Simulation summary

At the PBEsol level, a TiN(001)/a-Ta2O5/TiN(001) MIM stack with an additional O areal density of 5.2 nm⁻² (interface number 2) (remark: one small model of the interface; the same calculation in HSE06 failed its lab check on electron barriers) shows an energy separation of the Fermi level above the oxide valence band maximum of 1.81 eV.